{"formula": "O5Ti3", "sg": "C2/m, no. 12", "xc": "r²SCAN+U with independent particles and r²SCAN+U's gap", "polarization-dependent absorption edge shift [eV]": 0.39, "ion-clamped dielectric constant within the independent-particle approximation (IPA)": 8.69, "α(589 nm) [per μm]": 3.84, "photovoltaic efficiency limit for an absorber thickness of 30 nm [%]": 6.3}
{"formula": "Cu3O16V4W", "sg": "P-1, no. 2", "xc": "r²SCANh", "volume [A^3/atom]": 10}
{"formula": "Hf2N3Sc", "sg": "Immm, no. 71", "xc": "DFT (PBEsol)", "volume [A^3/atom]": 11}
{"formula": "CsNbO13Ti3Zr2", "sg": "P-1, no. 2", "xc": "r²SCANh, of the electrons alone, at long wavelengths", "refractive index": 1.814, "double refraction": 0.410}
{"formula": "Ca4FeV3O12", "sg": "P-1", "xc": "r²SCAN+U", "D_calc [g/cm^3]": 4.30}
{"formula": "In7As5S3", "sg": "Cm", "xc": "r²SCAN+rVV10", "bulk modulus K [GPa]": 36}
{"formula": "Na2Mg2Al(PO4)3", "sg": "Iba2", "case": "(110) surface", "xc": "r2SCAN meta-GGA", "remark": "perhaps lowered by a distortion", "surface energy γ [J/m²]": 1.2}
{"formula": "Ba4Hf7O24PtRa4", "sg": "P-3m1, no. 164", "xc": "HSE06 hybrid DFT", "computed minimum vertical gap between the valence and conduction bands [eV]": 4.48, "computed energy gap including spin-orbit interaction [eV]": 4.41}
{"formula": "B2BeCo2", "sg": "P4/mbm, no. 127", "xc": "r2SCAN meta-GGA", "volume [A^3/atom]": 8}
{"formula": "Hf2N2Cl", "sg": "P-3m1", "xc": "r2SCAN meta-GGA", "total magnetic moment per atom [μB/atom]": 0.0}
{"formula": "HgCdAsI", "sg": "Pna21", "xc": "r²SCAN+rVV10", "shear modulus of elasticity [GPa]": 8, "Young's modulus [GPa]": 20}
{"formula": "GeLi3Pt4", "sg": "Cmmm, no. 65", "xc": "r2SCAN meta-GGA", "formation energy per atom [eV/atom]": -0.6}